First-principles data

At the ωB97M(2) with measured sublimation enthalpies and rev-vdW-DF2's formation energy of the solid level, the reaction Ru(EtCp)2(g) + Al(C2H5)3(g) → RuAl(s) + 7/2 CH3CCH(g) + 19/4 C2H4(g) (remark: the same calculation in ωB97M-V missed its lab check) shows a heat of reaction at 298 K (ΔH) of 8.43 eV.
According to r²SCAN, decohesion between adjacent (110) planes in CoSi in P2₁3, No. 198 (B20-type, cleaved between planes 0.39 Å apart, both surfaces Si terminated) (remark: r2SCAN probably overstates the clean faces' magnetism) has a rigid-body separation energy E_sep at a crack opening of 0.15 Å of 0.179 J/m2, a rigid-body separation energy E_sep at a crack opening of 0.3 Å of 0.607 J/m2, a rigid-body separation energy E_sep at a crack opening of 0.45 Å of 1.157 J/m2, a rigid-body separation energy E_sep at a crack opening of 0.52 Å of 1.428 J/m2, a rigid-body separation energy E_sep at a crack opening of 0.6 Å of 1.739 J/m2 and a rigid-body separation energy E_sep at a crack opening of 0.8 Å of 2.464 J/m2.